Simulation summary

r2SCAN+rVV10 run on Be/Ti co-doped rocksalt AlN with 12.5% Be and 12.5% Ti on the cation sites, stress-free, one quasi-random Al36Be6Ti6N48 cell finished: effective coordination number of N = 5.5, mean bond length of N = 1.997 Å
r2SCAN+rVV10 run on layered hexagonal AlN co-doped with 16.7 cat% Zn and 16.7 cat% Zr, held flat, clamped to the wurtzite phase's (0001) plane at +1% biaxial strain, one quasi-random Al32Zn8Zr8N48 cell finished: effective coordination number of N = 3.5, mean bond length of N = 1.903 Å
r2SCAN+rVV10 run on layered hexagonal AlN co-doped with 8.33 cat% Zn and 8.33 cat% Hf, held flat, clamped to the wurtzite phase's (0001) plane at +3% biaxial strain, one quasi-random Al40Zn4Hf4N48 cell finished: effective coordination number of N = 4.0, mean bond length of N = 1.919 Å
r2SCAN+rVV10 run on zb-GaN:Zn,W with Zn on 25% and W on 8.33% of cation sites, stress-free, one quasi-random Ga32Zn12W4N48 cell finished: effective coordination number of N = 3.8, mean bond length of N = 1.952 Å
r2SCAN+rVV10 run on zb-AlN:Li,P with Li on 12.5% and P on 12.5% of cation sites, stress-free, one quasi-random Al36Li6P6N48 cell finished: effective coordination number of N = 3.5, mean bond length of N = 1.833 Å
r2SCAN+rVV10 run on zb-GaN:Mg,Ge with Mg on 12.5% and Ge on 12.5% of cation sites, stress-free, one quasi-random Ga36Mg6Ge6N48 cell finished: effective coordination number of N = 3.9, mean bond length of N = 1.943 Å
r2SCAN+rVV10 run on layered hexagonal AlN co-doped with 16.7 cat% Zn and 16.7 cat% Hf, held flat, clamped to the wurtzite phase's (0001) plane at -3% biaxial strain, one quasi-random Al32Zn8Hf8N48 cell finished: effective coordination number of N = 3.2, mean bond length of N = 1.836 Å
r2SCAN+rVV10 run on layered hexagonal AlN co-doped with 8.33 cat% Li and 8.33 cat% Ta, held flat, stress-free, one quasi-random Al40Li4Ta4N48 cell finished: effective coordination number of N = 4.4, mean bond length of N = 1.953 Å
r2SCAN+rVV10 run on layered hexagonal AlN co-doped with 8.33 cat% Zn and 8.33 cat% Sn, held flat, stress-free, one quasi-random Al40Zn4Sn4N48 cell finished: effective coordination number of N = 4.4, mean bond length of N = 1.961 Å
r2SCAN+rVV10 run on layered hexagonal GaN co-doped with 12.5 cat% Li and 12.5 cat% P, held flat, stress-free, one quasi-random Ga36Li6P6N48 cell finished: effective coordination number of N = 3.3, mean bond length of N = 1.874 Å
r2SCAN+rVV10 run on layered hexagonal AlN co-doped with 16.7 cat% Mg and 16.7 cat% Si, held flat, clamped to the wurtzite phase's (0001) plane at +1% biaxial strain, one quasi-random Al32Mg8Si8N48 cell finished: effective coordination number of N = 3.6, mean bond length of N = 1.836 Å
r2SCAN+rVV10 run on zb-GaN:Li,Ti with Li on 4.17% and Ti on 8.33% of cation sites, stress-free, one quasi-random Ga42Ti4Li2N48 cell finished: effective coordination number of N = 3.9, mean bond length of N = 1.945 Å